{"compound": "Co-Cu-In compound Co4CuIn5", "space_group": "P4/mmm", "method": "HSE06", "calculated E_gap [eV]": 0.0}
{"compound": "Na3LuCl6", "space_group": "R3", "method": "r2SCAN", "V/N [Å³/atom]": 26}
{"compound": "Ba2CaTe3", "space_group": "P-3m1", "method": "SevenNet-0+D3(BJ) (machine-learned potential)", "heat of formation [eV atom⁻¹]": -1.8}
{"compound": "Ba2P2O5", "space_group": "P4/mmm", "system": "on the lattice of Ba2V2O5", "method": "r2SCAN", "density of states within about 0.2 eV of the Fermi energy [states/eV per atom]": 0.093}
{"compound": "Al5N2As2Sb", "space_group": "Cm", "method": "r2SCAN", "V/N [Å³/atom]": 18}
{"compound": "AgC4P3", "space_group": "Ima2", "method": "HSE06+D3(BJ)", "remark": "doubtful", "calculated minimum direct band gap [eV]": 0.419}
{"compound": "Cs2NiBr5 (cesium nickel bromide)", "space_group": "P4/mmm", "method": "r2SCAN+rVV10", "remark": "doubtful", "electron effective mass [m_0]": 1.42}
{"compound": "Sc2HfAs3 (scandium hafnium arsenide)", "space_group": "I4/mmm", "method": "LDA (VWN)", "density of states within about 0.2 eV of the Fermi energy [states/eV per atom]": 0.293}
{"compound": "Hf2ZrTiO8 (hafnium zirconium titanium oxide)", "space_group": "P-42m", "system": "-1% biaxial strain in the (001) plane", "method": "r2SCANh", "calculated minimum direct band gap [eV]": 4.850}
{"compound": "LaLuV2O8", "space_group": "I-4m2", "method": "r2SCAN", "electron effective mass [m_0]": 1.23}
{"compound": "Ga4Al3As7", "space_group": "R3", "method": "r2SCAN", "direction-averaged hole mass m_h (harmonic mean) [m_0]": 0.188}
{"compound": "C14H16Cl2N2O6", "space_group": "P-1", "system": "+1.2% biaxial strain in the (100) plane", "method": "r2SCAN+D3(BJ)", "longest center-to-vertex distance in the C coordination polyhedron [Å]": 1.515}
{"compound": "Zr2PtNiGe2 (zirconium platinum nickel germanide)", "space_group": "R3m", "method": "PBEsol", "heat of formation [eV atom⁻¹]": -0.9}
{"compound": "Cu2CrCl6 (copper chromium chloride)", "space_group": "R3", "system": "on the lattice of Cu2MoCl6", "method": "vdW-DF2", "density of states within about 0.2 eV of the Fermi energy [states/eV per atom]": 0.905, "spin polarization ratio near the Fermi energy [%]": 85.06, "maximum local spin moment [Bohr magnetons]": 2.771}
{"compound": "Co4CuSe8 (cobalt copper selenide)", "space_group": "F-43m", "system": "+1.2% uniaxial strain along [001]", "method": "r2SCAN", "density of states within about 0.4 eV of the Fermi energy [states/eV per atom]": 0.511, "strain energy per atom [meV per atom]": 0.483, "longitudinal stress in uniaxial tension (+) or compression (−) [GPa]": 0.765}
{"compound": "coesite (SiO2)", "space_group": "C2/c", "system": "-1.6% uniaxial strain along [001]", "method": "HSE06", "remark": "doubtful: a label or description may not fit the structure that was computed", "calculated E_gap [eV]": 7.7, "expt.": "unstrained SiO2 (phase not stated): band gap 9.0 eV (300 K)"}
{"compound": "Cs2CuAuCl2Br4", "space_group": "I4/mmm", "method": "PBEsol", "remark": "without LO-TO splitting", "ω_max(Γ) [cm^-1]": 376}
{"compound": "Ta-Mo-Pt compound TaMoPt4", "space_group": "Pmmm", "method": "MACE-MPA-0 (machine-learned potential)", "V/N [Å³/atom]": 16}
{"compound": "LiMgFeO3", "space_group": "Imm2", "system": "+1.5% uniaxial strain along [001]", "method": "r2SCAN", "longest center-to-vertex distance in the O coordination polyhedron [Å]": 2.273, "strain averaged over the two transverse directions [%]": -0.239}
{"compound": "Ba2Bi2O5", "space_group": "P21/c", "system": "+1.5% uniaxial strain along [010]", "method": "r2SCAN", "direction-averaged hole mass m_h (harmonic mean) [m_0]": 1.489, "strain energy per atom [meV per atom]": 0.962, "longitudinal stress in uniaxial tension (+) or compression (−) [GPa]": 1.107}
{"compound": "CuAlS2 (copper aluminum sulfide)", "space_group": "P4_2/m", "method": "HSE06", "average nearest-neighbor distance ⟨d_NN⟩ [Å]": 2.192}
{"compound": "Ir3Ni2GeSi4", "space_group": "Amm2", "method": "r2SCAN", "V/N [Å³/atom]": 14}
{"compound": "TaMnSe5 (tantalum manganese selenide)", "space_group": "P2_1/m", "system": "+1.5% uniaxial strain along [010], other dimensions held", "method": "HSE06", "remark": "not the ground state", "calculated E_gap [eV]": 0.0}
{"compound": "W-Pb compound W3Pb", "space_group": "Pm-3n", "method": "mBEEF", "reflectivity at 589 nm [%]": 56.15, "RI at 589 nm": 4.544, "extinction coefficient at 589 nm": 3.274, "RI at 193 nm": 1.809, "extinction coefficient at 193 nm": 2.545}